DFT results

According to r²SCAN+rVV10, one H2 molecule in fluorine-doped silicate glass (SiOF) with 7 at% F (Si$_{36}$F$_{8}$O$_{68}$ supercell) (passing through a ring of 12 Si and 12 O at one periodic cell's bottleneck, centred 2.5 Å from the nearest atom of the undisturbed structure, closest contact 2.39 Å between H of the gas and O of the glass) (remark: the glass is a bond-switching model) has a site-to-site jump distance across the barrier of 4.7 Å, a greatest start-to-end displacement of an atom of the glass matrix in the activated hop of 0.1 Å, a ΔE‡ for that one hop from the shallower to the deeper site (coarser settings) of 0.08 eV and a single-hop migration barrier from the deeper site (coarser settings) of 0.15 eV.
According to r²SCAN+rVV10, one Ne atom in porous low-k organosilicate glass (SiCOH) with two methyl groups per three Si atoms (simulated as Si$_{27}$C$_{18}$O$_{45}$H$_{54}$) (at the limiting aperture of a single model cell, centered 2.72 Å from the closest atom of the undeformed glass, with a nearest contact of 2.74 Å from diffusant Ne to network H) (remark: the glass is a bond-switching model; the top is approximate, as no saddle converged) has a site-to-site jump distance across the barrier of 1.1 Å, a greatest start-to-end displacement of an atom of the glass matrix in the activated hop of 0.1 Å, a ΔE‡ for that one hop from the shallower to the deeper site (coarser settings) of 0.00 eV and a single-hop migration barrier from the deeper site (coarser settings) of 0.00 eV.
At the r²SCAN+rVV10 level, one H2 molecule in ordinary-density a-SiO$_{2}$ constructed with a bond-switching algorithm (passing through a ring of 8 Si and 8 O at one periodic cell's bottleneck, centred 2.12 Å from the nearest atom of the undisturbed structure, closest contact 2.41 Å between H of the gas and O of the glass) (remark: the glass is a bond-switching model) shows a site-to-site jump distance across the barrier of 6.4 Å, a greatest start-to-end displacement of an atom of the glass matrix in the activated hop of 0.0 Å, a ΔE‡ for that one hop from the shallower to the deeper site (coarser settings) of 0.41 eV and a single-hop migration barrier from the deeper site (coarser settings) of 0.41 eV.
At the r²SCAN+rVV10 level, one He atom in hydrogenated amorphous SiC with 42 atomic percent hydrogen (simulated as Si$_{40}$C$_{44}$H$_{60}$) (at the limiting aperture of a single model cell, centered 1.83 Å from the closest atom of the undeformed glass, with a nearest contact of 1.92 Å from diffusant He to network H) (remark: the glass is a bond-switching model) shows a site-to-site jump distance across the barrier of 3.9 Å, a greatest start-to-end displacement of an atom of the glass matrix in the activated hop of 0.0 Å, a ΔE‡ for that one hop from the shallower to the deeper site (coarser settings) of 0.28 eV and a single-hop migration barrier from the deeper site (coarser settings) of 0.32 eV.